Aluminum-site chromium (CrAl) in alpha-aluminum oxide (charge +2, spin 1/2, about C1 symmetry, nucleus: O with 1 Cr at 1.68 Å and 3 Al at 1.99 to 2.23 Å, 1.68 Å from the atom with the most spin) was studied in r²SCAN on HSE06 geometries (remark: the sign means little, as η is near 1), where its ¹⁷O C_Q equals 1.55 MHz.